Computed values

formula & system & functional & remark & O 1s binding energy shift in the initial-state approximation, relative to the O mean in the pristine film [eV] & initial-state contribution to the O 1s binding energy shift, referenced to the same atom with no defect present [eV] \\
\hline
amorphous InGaZnO4 of low density (5.24 g/cm³) & O atom (bonded to 2 In and 2 Zn; 3.32 Å from the defect) at interstitial H (charge -1; as a hydroxyl; nearest metals Zn at 2.5 Å, In at 2.7 Å, In at 2.7 Å, Zn at 3.1 Å and In at 3.3 Å) & r2SCAN meta-GGA & not checked against measurements; a learned potential made the glass; it may ionize in a larger cell; metals trap two of the electrons, and in HSE06 such forms are almost never as stable as charge +1; includes a lasting rearrangement of the glass; without the cell's charged background, about 0.2 eV higher per unit of positive charge; with the core hole its sign may differ & -0.08 & 0.13 \\